{"formula": "W (110), bare", "case": "reaction [C6H13F3NSi]* + Hf(NMe2)4 → NMe2* + [C6H13F3NSi]Hf(NMe2)3* (Hf(NMe2)4 = tetrakis(dimethylamido)hafnium) at a full inhibitor layer of (dimethylamino)dimethyl(3,3,3-trifluoropropyl)silane (bound by SiMe2(C2H4CF3)(NMe2) → SiC6H13NF3* + CH3*; 1.3 per nm²), 1.48 nm² cell", "xc": "r²SCAN+rVV10", "remark": "not checked against measurements; an unconfirmed saddle; the reference layer relaxed to a lower form", "transition-state energy (relative to the separated reactants) [eV]": 1.46, "activation barrier (from the adsorbed state) [eV]": 2.59}
{"formula": "amorphous HfO₂ with 6.7×10¹⁴ OH/cm²", "case": "tetrakis(dimethylamido)hafnium adsorbed on a full inhibitor layer of dichlorodimethylsilane (bound by SiMe2Cl2 + H* → SiC2H6Cl* + HCl; 3.3 per nm²), 1.19 nm² cell", "xc": "transition-state theory on r²SCAN+rVV10", "remark": "not checked against measurements; one patch of a glass that a learned potential made; with estimated vibrations", "Arrhenius activation energy of molecular desorption (250 °C) [eV]": 0.63, "log10 of the prefactor of molecular desorption in s⁻¹ (250 °C)": 19.1, "log10 of the rate constant of molecular desorption in s⁻¹ (150 °C)": 11.6, "log10 of the rate constant of molecular desorption in s⁻¹ (250 °C)": 13.0}
{"formula": "Cu (111), bare", "case": "reaction [C2H3O2]* + Ru(chd)(CO)3 → [C2H3O2]Ru(chd)(CO)2* + CO (Ru(chd)(CO)3 = tricarbonyl(1,3-cyclohexadiene)ruthenium) at a full inhibitor layer of acetic acid (bound by AcOH → C2H3O2* + ½ H2; 6.7 per nm²), less one molecule per cell,, 1.48 nm² cell", "xc": "r²SCAN+rVV10", "remark": "an unconfirmed saddle", "Bader charge of the reacting O atom at the transition state [e]": -1.24, "Bader charge of the reacting Ru atom at the transition state [e]": 0.86, "Bader charge of the reacting C atom at the transition state [e]": 1.11}
{"formula": "amorphous Al₂O₃ (7.2 OH·nm⁻²) following chemisorption of Ru(chd)(CO)₃ as Ru(chd)(CO)₂* + CO", "case": "reaction Ru(chd)(CO)2* + H2 → Ru(chd)(CO)(H2)* + CO, 1.11 nm² cell, gas at 10 Pa", "xc": "transition-state theory on rev-vdW-DF2//r²SCAN+rVV10", "remark": "not checked against measurements; one patch of a glass that a learned potential made; the ligand could probably leave far faster unaided; the slab has a lower form", "log10 of the rate constant of the reaction from the adsorbed state in s⁻¹ (250 °C)": -4.5}
{"formula": "β-Si3N4(0001) with 6.0 OH and 6.0 NH per nm², carrying the product of O-H* + RuCp2 → O-Ru(C5H5)* + CpH", "case": "reaction Ru(C5H5)* + H2 → RuH* + CpH, 1.50 nm² cell", "xc": "r²SCAN+rVV10", "remark": "the slab has a lower form", "length of the new Ru-H bond in the product [Å]": 1.55}
{"formula": "dried non-crystalline SiO₂ featuring exposed, strained Si sites and free OH groups at an areal density of 1.4 nm⁻²", "case": "reaction O-H* + HfCl4 → O-HfCl3* + HCl at a full inhibitor layer of (dimethylamino)trimethylsilane (bound by SiMe3(NMe2) → SiC3H9* + C2H6N*; 0.7 per nm²), 1.45 nm² cell, gas at 10 Pa", "xc": "transition-state theory on optB88-vdW//r²SCAN+rVV10", "remark": "not checked against measurements; one patch of a glass that a learned potential made; the slab has a lower form; with estimated vibrations", "log10 of the net rate per site in s⁻¹, ignoring competing reactions (150 °C)": 4.1, "log10 of the net rate per site in s⁻¹, ignoring competing reactions (250 °C)": 3.9, "log10 of the net rate per site in s⁻¹, ignoring competing reactions (350 °C)": 3.4}
{"formula": "Ru(0001) with O adatoms occupying 25% of the hcp hollow sites in a (2×2) array", "case": "reaction MoO2Cl2 → MoO2Cl* + Cl* at a full inhibitor layer of (dimethylamino)trimethylsilane (bound by SiMe3(NMe2) → SiC3H9* + C2H6N*; 1.1 per nm²), 1.76 nm² cell", "xc": "rev-vdW-DF2//r²SCAN+rVV10", "remark": "not checked against measurements", "reaction energy (from the separated reactants to the adsorbed products) [eV]": -2.39}
{"formula": "pristine (100) surface of TiN", "case": "reaction [CH3O]* + Mo(CO)6 → [CH3O]Mo(CO)5* + CO at a full inhibitor layer of trimethoxy(propyl)silane (bound by Si(nPr)(OMe)3 → SiC5H13O2* + CH3O*; 1.7 per nm²), 1.78 nm² cell, gas at 10 Pa", "xc": "transition-state theory on rev-vdW-DF2//r²SCAN+rVV10", "remark": "not checked against measurements; an unconfirmed saddle; the separated products may be too high; with estimated vibrations", "log10 of the net rate per site in s⁻¹, ignoring competing reactions (150 °C)": -11.6, "log10 of the net rate per site in s⁻¹, ignoring competing reactions (250 °C)": -9.8, "log10 of the net rate per site in s⁻¹, ignoring competing reactions (350 °C)": -8.5}
{"formula": "bare cubic TaN(100), distorted", "case": "reaction HfCpCl3 → Hf(C5H5)Cl2* + Cl* (HfCpCl3 = trichloro(cyclopentadienyl)hafnium), 1.54 nm² cell", "xc": "r²SCAN+rVV10", "remark": "a structure isn't fully relaxed; the ideal slab's distortion is peculiar to this cell", "Bader charge of the reacting Ta atom at the transition state [e]": 1.85, "Bader charge of the reacting Hf atom at the transition state [e]": 2.19, "Bader charge of the reacting Cl atom at the transition state [e]": -0.73}
{"formula": "amorphous Si₂N₂O slab bearing NH₂ (1.7 nm⁻²), OH (3.4 nm⁻²) and NH (3.4 nm⁻²)", "case": "tetrakis(dimethylamido)hafnium adsorbed on a full inhibitor layer of (dimethylamino)trimethylsilane (bound by SiMe3(NMe2) + H* → SiC3H9* + C2H7N; 2.5 per nm²), 1.18 nm² cell, gas at 10 Pa", "xc": "transition-state theory on optB88-vdW//r²SCAN+rVV10", "remark": "not checked against measurements; one patch of a glass that a learned potential made; the slab has a lower form; with estimated vibrations", "log10 of the equilibrium fractional coverage by the intact molecule, ignoring reactions (250 °C)": -7.1}
{"formula": "bare Co(0001)", "case": "MoCl5 adsorbed on a full inhibitor layer of trimethoxy(propyl)silane (bound by Si(nPr)(OMe)3 → SiC6H15O3* + ½ H2; 1.4 per nm²), less one molecule per cell,, 1.47 nm² cell, gas at 10 Pa", "xc": "transition-state theory on rev-vdW-DF2//r²SCAN+rVV10", "remark": "not checked against measurements; its electronic state is in doubt; with estimated vibrations", "log10 of the equilibrium fractional coverage by the intact molecule, ignoring reactions (400 °C)": 0.0}
{"formula": "(0001)-oriented wurtzite ZnO with a hydroxyl-terminated surface carrying 5.6 bridged OH groups/nm²", "case": "reaction O-H* + Hf(NEtMe)4 → O-Hf(NEtMe)3* + HNEtMe (Hf(NEtMe)4 = tetrakis(ethylmethylamido)hafnium), 1.08 nm² cell, gas at 10 Pa", "xc": "transition-state theory on HSE06-D3(BJ)//r²SCAN+rVV10", "remark": "not checked against measurements; other bonds change too; the polar slab has an unscreened field; with estimated vibrations", "Arrhenius activation energy of desorption of the gaseous product (250 °C) [eV]": 0.50, "log10 of the rate constant of desorption of the gaseous product in s⁻¹ (250 °C)": 11.2}
{"formula": "amorphous MoO₃ with an OH density of 4.1 nm⁻², as a model of native Mo oxide", "case": "reaction Ru(EtCp)2 → C14H17Ru* + H* (by C-H scission, and then H2O leaves to the gas; Ru(EtCp)2 = bis(ethylcyclopentadienyl)ruthenium) at a full inhibitor layer of (dimethylamino)trimethylsilane (bound by SiMe3(NMe2) + H* → SiC3H9* + C2H7N; 2.7 per nm²), 1.46 nm² cell, gas at 10 Pa", "xc": "transition-state theory on optB88-vdW//r²SCAN+rVV10", "remark": "not checked against measurements; from a constrained structure, not a true saddle; its electronic state is in doubt; one patch of a glass that a learned potential made; with estimated vibrations", "Arrhenius activation energy of the reaction from the adsorbed state (250 °C) [eV]": 1.90, "log10 of the rate constant of the reaction from the adsorbed state in s⁻¹ (250 °C)": -4.7}
{"formula": "amorphous WO3 with 4.1 OH per nm² (a model of tungsten's native oxide)", "case": "reaction O-H* + Hf(NMe2)4 → O-Hf(NMe2)3* + HNMe2 (Hf(NMe2)4 = tetrakis(dimethylamido)hafnium) at a full inhibitor layer of butylphosphonic acid (bound by BuPO3H2 + OH* → PC4H10O3* + H2O; 1.4 per nm²), less one molecule per cell,, 1.46 nm² cell", "xc": "optB88-vdW//r²SCAN+rVV10", "remark": "not checked against measurements; may be too low, as electrons probably enter the slab's coarsely sampled conduction band; one patch of a glass that a learned potential made", "reaction energy (from the separated reactants to the adsorbed products) [eV]": -2.63, "reaction energy (from the separated reactants to the separated products) [eV]": -1.94}
{"formula": "hydroxylated hexagonal La₂O₃(0001) (10.0 OH/nm²)", "case": "reaction [C4H9S]* + Ru(EtCp)2 → EtCp* + [C4H9S]Ru(EtCp) (Ru(EtCp)2 = bis(ethylcyclopentadienyl)ruthenium) at a full inhibitor layer of butanethiol (bound by BuSH + OH* → C4H9S* + H2O; 5.8 per nm²), 1.20 nm² cell", "xc": "optB88-vdW//r²SCAN+rVV10", "remark": "not checked against measurements; from a constrained structure, not a true saddle; the slab has a lower form; the surface has many forms, and lower ones may exist", "transition-state energy (relative to the separated reactants) [eV]": 9.97}